optB88-vdW predicts that Cd incorporated on the In sublattice (Cd_In) (3-fold site) in In2S (R-3m, no. 166) (sublattice concentration 1/16) (remark: doubtful: it includes the strain energy of another functional's geometry) has a substitution energy E_sub of -0.2 eV. WC gives Ni incorporated on the Pd sublattice (Ni_Pd) (9-fold site) in CaPd4Al6 (P-6m2, no. 187) (sublattice concentration 1/12) (remark: doubtful: it includes the strain energy of another functional's geometry) a substitution energy E_sub of 0.2 eV. SOGGA gives Zn incorporated on the Au sublattice (Zn_Au) in LaAuO (P4/nmm, no. 129) (sublattice concentration 1/16) (remark: doubtful: it includes the strain energy of another functional's geometry) a substitution energy E_sub of 0.2 eV. PBEsol predicts that Au incorporated on the Nb sublattice (Au_Nb) in Nb2C (P-3m1, no. 164) (sublattice concentration 1/18) has a substitution energy E_sub of 2.3 eV.